palladium substituting for copper at the (211) twin boundary in θ-CuAl₂, most stable site, one solute atom per 0.74 nm²
functional: r2SCAN meta-GGA
distance between the palladium solute and its closest aluminum neighbor: 2.50 Å
distance between the palladium solute and its closest copper neighbor: 2.52 Å
Bader partial charge of the Pd impurity atom: -3.22 e
volume of the Voronoi polyhedron around the Pd solute: 13.0 Å³